First-principles data

* MgAuIn intermetallic, (110)-oriented slab, about 9 Å thick: WC average DOS within approximately ±0.2 eV of the Fermi level 0.390 states/eV per atom
* TaCu, (101) film, about 10 Å thick ({221} on the underlying cubic axes), with Ni for the outermost Cu: HSE06 average DOS within approximately ±0.2 eV of the Fermi level 0.562 states/eV per atom